First-principles data

CoCu2Ni2 (space group #166), ε_biax = -1.5% in the (0001) plane, all other strains zero
functional: EAM (force field)
E_strained − E_unstrained: 6.177 meV/atom
mean in-plane stress (negative in compression): -6.056 GPa